Simulation summary

Task: estimate the optB88-vdW on rev-vdW-DF2 geometries result for an ordered monolayer of the carboxylic acid C13H10O2 (R-COOH → RCOO* + ½ H2, R = biphenyl-4-yl) on unmodified cobalt (0001) (molecular coverage 3.81 nm⁻², 2 per periodic cell) (remark: this kind of calculation missed its lab check; such changes were mostly too negative; noisy by about 0.05 eV).
Answer: work function shift relative to the uncoated surface -1.55 eV

Task: estimate the harmonic transition-state theory on r2SCAN+rVV10//rev-vdW-DF2 result for the reaction SiH3Cl* → SiH2Cl* + H* on Si-terminated TaSi2(10-12) precovered with 7.9 CH3O per nm² (1.53 nm² cell) (remark: the same calculation in rev-vdW-DF2 missed its lab check on clean surfaces' barriers; the layer has a lower arrangement that the search missed; the saddle has no imaginary mode on a rigid slab; the surface itself rearranges; the search may have missed a lower arrangement of the layer; may include a further rebuilding of the surface; any barrier to entering the layer is left out; the saddle is mainly another motion than the bond's breaking).
Answer: log10 of the reactive sticking probability at 300 °C, assuming no blocking by the layer -1.1

Task: estimate the PBEsol on r2SCAN geometries result for Au solute in molybdenum mononitride [No. 62] (Δμi ≤ 0 and vacancy E_f ≥ 0 as the only bounds on the rich limits, no limits from other compounds) (remark: not checked against measurements; the perfect host can distort, which makes this less sure; this route is in doubt).
Answer: equilibrium Ea for interstitial diffusion from the ground-state site, Mo-rich 7.64 eV and equilibrium Ea for interstitial diffusion from the ground-state site, N-rich 8.71 eV

Task: estimate the DD-r2SCAN result for the Nᵢ defect in alpha-aluminium oxide [No. 167] (spin-polarized, total moment 0 μB at charge state +3 and 1 μB at charge state +2) (remark: the same atoms are lower as another defect; such values missed their lab check).
Answer: vertical emission energy for radiative capture of an electron by the defect in charge state +3 1.61 eV and vertical absorption energy for exciting a valence band electron to the defect at charge +3 8.54 eV

Task: estimate the r2SCAN+rVV10 result for the reaction HF(g) → F(surface) + 1/2 H2(g) on clean Rh(111) surface after uptake of 1.3 F atoms/nm² (periodic surface cell, 0.75 nm² in area) (remark: this method missed its lab check; its electronic state is in doubt; r2SCAN+rVV10's magnetism here may be an artefact).
Answer: mean differential reaction energy over the range from zero to this coverage -0.05 eV

Task: estimate the r2SCAN with HSE06 band edges result for the Pd_Ga defect in Al3 Ga1 P4 [No. 215] (ordered alloy, at the chemical-potential limit that minimizes the defect formation energy, μ_Pd = -0.74 eV and μ_Ga = -0.68 eV referenced to the elements) (remark: the defect may not keep this charge in a larger cell; not checked against measurements).
Answer: formation energy E_f of the defect with charge +3 for a Fermi level at the top of the valence band 2.50 eV

Q: What does r2SCAN+rVV10//rev-vdW-DF2 give for the surface reaction Zr(C₂H₅)F₃* → Zr(C₂H₄)F₃* + H* on aluminum-terminated D023-ZrAl₃(110) (remark: this method puts whole depositions too far uphill)?
A: The reaction energy for separately adsorbed reactants and products is 0.08 eV.

Q: What does RPBE//rev-vdW-DF2 give for the reaction Al(C2H5)2(Cp)* → Al(C2H5)(Cp)* + C2H5* on Al/Cu-terminated θ-CuAl2(101)?
A: The Ea from the adsorbed reactant is 0.51 eV and the TS energy vs. gas-phase reactant is 0.57 eV.

Task: estimate the PBEsol ΔSCF on r2SCAN geometries result for the Si_In–Cd_In center in zinc blende indium(III) phosphide (charge 0, atom: P with 1 Si at 2.26 Å, 2 In at 2.60 Å and 1 Cd at 2.61 Å, 2.3 Å from the defect) (remark: such values missed their lab check, which had only other elements; one k-point can split like atoms by about 0.3 eV).
Answer: P 2p binding energy shift with respect to the pristine bulk 0.19 eV

Q: What does CCSD(T)//ωB97X-D3(BJ) give for the oxidative addition CuI(g) + H₂O(g) → CuH(OH)I(g) (remark: the same calculation in ωB97M-V missed its lab check on activation energies; a large T1 diagnostic; part of the path wasn't followed, so the barrier may be higher; its basis overbinds saddles with such heavy atoms, so the barrier is probably too low)?
A: The transition-state enthalpy relative to the separated reactants at 298 K for the triplet pathway is 302.8 kJ/mol.

Task: estimate the LAK on r2SCAN geometries result for an O atom (bonded to 2 In and 2 Ga at 1.84 to 2.39 Å) in amorphous In-Ga-Zn-O (In:Ga:Zn = 3:2:1) (defect-free, melt-quenched sample 5) (remark: such values missed their lab check; a learned potential made the glass).
Answer: C_Q (e²qQ/h) of ¹⁷O 3.40 MHz

Task: estimate the r2SCAN ΔSCF result for the P_Ge–Hf_Ge center in alpha-quartz germanium oxide [No. 152] (charge +1, atom: O with 1 P at 1.52 Å and 1 Hf at 2.01 Å, 1.5 Å from the defect) (remark: such values missed their lab check).
Answer: O 1s binding energy shift with respect to the pristine bulk 1.53 eV, O 1s BE shift due to initial-state effects, relative to the perfect lattice 1.03 eV and final-state relaxation contribution to the O 1s BE shift from the perfect-lattice value 0.50 eV

Task: estimate the r2SCAN ΔSCF on r2SCAN+rVV10 geometries result for an O atom (in O2S; bonded to S) of reacted SO2 (turned into CH3O2S (with CH3 from the slab, on Si)) on α-cristobalite SiO2(101) with 2.4 OSiMe3 and 2.4 OH per nm² (coverage 0.61 per nm²) (remark: not checked against measurements; one of several forms of this termination; other products may be lower).
Answer: O 1s core-electron binding energy shift (ΔCEBE) relative to O bound to S in an isolated SO₂ molecule -3.82 eV, initial-state contribution to the oxygen 1s chemical shift from oxygen bonded to sulfur in SO₂ vapour -2.60 eV and final-state relaxation contribution to the O 1s chemical shift from oxygen bonded to sulfur in the free SO₂ molecule -1.22 eV

Task: estimate the r2SCAN+rVV10 result for Zr(NEtMe)4 adsorbed on GaN(0001), with OH on three in four of the top Ga atoms and H2O on the rest (coverage 0.95 per nm², intact) (remark: the slab has an unscreened polarization field; the surface is metastable, as it has a lower form; at best metastable, as a reacted form is lower in r2SCAN+rVV10).
Answer: surface distortion energy 0.55 eV, adsorbate contribution to the deformation energy 1.15 eV, interaction energy of the deformed adsorbate and surface -2.71 eV and change in nonlocal dispersion energy on adsorption -1.07 eV

Q: What does RPBE on r2SCAN geometries give for vacancy-assisted Mn migration in vanadium aluminum carbide [No. 194] (substitutional on the Al site, paired with V_Al) (remark: not checked against measurements; activation energies built on it missed their lab check)?
A: The migration barrier within the (001) plane is 0.87 eV and the E_saddle,max (solute hops) − E_min (solute–vacancy pair) is 0.87 eV.

Task: estimate the HSE06 on r2SCAN geometries result for an O atom (bonded to 2 In and 1 Ga; to 3 In and 1 Ga without the defect; 3.94 Å from the defect) at interstitial H (charge -1; as H on metal; nearest metals In at 1.7 Å, In at 2.1 Å, In at 2.9 Å, Ga at 3.0 Å and In at 3.6 Å) in amorphous In-Ga oxide (In:Ga = 3:1) (remark: such values missed their lab check; a learned potential made the glass; usually not the lowest form at this charge; includes a lasting rearrangement of the glass).
Answer: C_Q (e²qQ/h) of ¹⁷O 5.94 MHz